Calculated properties

Ta$_3$NbN$_4$O$_4$ (Cm), neutral vacant N site (next to 2 Ta), 36 atoms per supercell, pure elements as reference | MACE-MPA-0 (machine-learned potential) | defect formation energy 2.41 eV
MgVCrO$_4$ (Imma), Pb replacing vanadium, 1 of 4 replaced | DFT-PBEsol (remark: doubtful: the moment doesn't fit the electron count, so bands are partly filled on this k-mesh) | net spin moment of the cell 5.945 μB | largest spin moment on one atom 2.616 μB
GaIn$_3$As$_4$ (R3m) | DFT-PBE | lattice constant a 4.301 Å | lattice constant c 42.17 Å | density 5.265 g/cm³ | mean distance to the nearest neighbour 2.605 Å | shortest distance between two atoms 2.491 Å
HfTiGe$_2$Si$_2$ (F222), (110)-oriented surface, 4.4-Å-thick slab | DFT-PBE | surface energy 1.16 J/m2
Li4Cl3Br (R-3m) | DFT-PBE | calculated widest gap near the Fermi level 5.062 eV | calculated gap between filled and empty levels 5.062 eV
HfSiTe (P4/nmm), (100) surface, 9.1 Å film | DFT-PBE | density of states within about 0.2 eV of the Fermi level 0.560 states/eV per atom
LiH$_4$N$_3$C$_3$O$_4$ (P$\bar{1}$) | PBE+D3(BJ) | volume 9.2 Å³/atom
MgGe$_3$O$_4$ (P2$_1$/m) | WC | hole mass (harmonic mean over directions) 1.033 m_e
CoSnCl$_6$ (R3), sheet, 2-layer stack | DFT (LDA) | work function 6.44 eV
ZnSnCTe (R3m), neutral antisite Sn on the Zn sublattice, 28 atoms per supercell, pure elements as reference | PET-MAD-S 1.6 (machine-learned potential) | defect formation energy 1.77 eV
beta-Sn$_3$N$_4$, (0001)-oriented surface, 8.6-Å-thick slab | DFT-HSE06 (remark: doubtful: the cell's symmetry or starting geometry may have kept it from a lower structure) | calculated band gap 1.02 eV; vs expt.: bulk Sn3N4 (γ, spinel, Fd-3m): band gap 1.6 eV (direct, approximate)
WSeTe, sheet | DFT-PBEsol | calculated widest gap near the Fermi level 1.429 eV | calculated gap between filled and empty levels 1.429 eV